{"formula": "CrPt3", "sg": "P63/mmc", "case": "spins up-up-down-down", "xc": "DFT (r2SCAN)", "remark": "doubtful", "energy relative to the parallel start [meV per Cr atom]": -66.13}